CoCu3Al4 in P4/mmm, Hg_Al (next to 6 Al and 8 Cu), 1 in 16 by SOGGA (remark: doubtful: it includes the strain energy of another functional's geometry) → substitutional energy 0.52 eV
Y3NiGa3Sn2 in P-62m, (10-10) surface, 12.4 Å film by r2SCAN → WF 3.45 eV
La3Al4Sn2 in C2/m by PBEsol → volume 25.4 A^3/atom
TaAlF5 in C2/m by BLYP → volume 13.2 A^3/atom